DFT results

formula, functional, remark, result
Fe adatom on Mo(110), r2SCAN+rVV10, -, distance to the nearest Mo atom (at its lowest site) 2.44 Å; height above the clean surface's outermost atom (at its lowest site) 1.84 Å; Bader charge (at its lowest site) -0.06 e; magnitude of its Hirshfeld spin moment (at its lowest site) 3.01 μB
a single Ru adatom on bare β-Mo2N(001), rev-vdW-DF2, -, distance to the nearest Mo atom (at the easiest hop's saddle) 2.26 Å; height above the clean surface's outermost atom (at the easiest hop's saddle) 1.47 Å; Bader charge (at the easiest hop's saddle) -0.26 e; magnitude of its Hirshfeld spin moment (at the easiest hop's saddle) 0.00 μB
single W adatom on Ru(0001) covered by one pseudomorphic Mo layer, r2SCAN+rVV10, the added element's arrangement is assumed, distance to the nearest Mo atom (at its lowest site) 2.44 Å; height above the clean surface's outermost atom (at its lowest site) 1.82 Å; Bader charge (at its lowest site) -0.10 e; magnitude of its Hirshfeld spin moment (at its lowest site) 0.00 μB